Calculated properties

We ran r2SCAN+rVV10 on AgKS (Fddd) and found that its volume is 28.0 Å³/atom.
We ran r²SCAN on RbInAl2 (C2) and found that its formation energy is -0.08 eV/atom.